Simulation summary

- wurtzite GaN (P63mc), Mn on Ga's site next to interstitial Li, charge +1, spin 2, about C1 symmetry, nucleus: Mn with 4 N at 1.91 to 2.13 Å and 1 Li at 2.35 Å, part of the defect and with the most spin: PBEsol on HSE06 geometries (remark: not checked against measurements) ⁵⁵Mn NQCC (eQV_zz/h) -47.2 MHz